First-principles data

## an O vacancy with added H near the interface of Si4O5N2 on Si(001), 0.6 Å into the amorphous Si4O5N2 from interface 1
HSE06 results
remark: one site in one model; this method missed its lab check
isotropic part of the 29Si hyperfine tensor at the atom with the largest spin, charge state 0: -445.2 MHz

## O on C's site with added H near the interface of SiO2 on the polar faces of 4H-SiC, 4.2 Å into the 4H-SiC from interface 1, the Si face, (0001), of 4H-SiC against SiO2
HSE06 results
remark: one site in one model; this method missed its lab check
isotropic part of the 29Si hyperfine tensor at the atom with the largest spin, charge state +2: -361.3 MHz